Calculated properties

YSc3Cu4 (P4/mmm), Nb substituting for Sc (site 3 of 3), 1 in 12 by PET-OMat-S (machine-learned potential) → substitutional energy 1.21 eV